Calculated properties

Formula & Symmetry & Case & Theory & Remark & Result \\
\hline
Hf₃TiTe₈ & P2/m & - & optB88-vdW & - & average volume per atom 30 Å3/atom \\
TiMo (010) & Cmmm & 13.9 Å thin film & WC & doubtful: it includes the strain energy of another functional's geometry & γ_surf 2.4 J m-2 \\
Ru₂Ir (100) & Immm & 5.4 Å thin film & DFT-PBE & - & γ_surf 2.9 J m-2 \\
r-BN & - & two-dimensional (2D) nanosheet, 5L & DFT-PBEsol & - & hole eff. mass (directional harmonic avg.) 1.101 m0 \\
HfZrTi₂Nb₂N₆ & C2 & - & PET-OMAD-S (machine-learned potential) & - & formation energy from the elements -1.7 eV per atom \\
Y₃Pd₄ & R3̄ & substitutional gold impurity at the palladium site (Au_Pd) (site 2 of 3), doped with 6.25% gold & DFT (r2SCAN) & - & DOS near EF (about ±0.4 eV) 0.501 states/eV per atom \\
TiGeSi (110) & F222 & 6.3 Å thin film & DFT (r2SCAN) & - & DOS near EF (about ±0.2 eV) 0.415 states/eV per atom \\
Ge₃Si & R3m & substitutional antimony impurity at the germanium site (Sb_Ge) (next to 4 Ge), substituted fraction x = 1/21 & DFT-PBE & - & substitutional energy 0.8 eV \\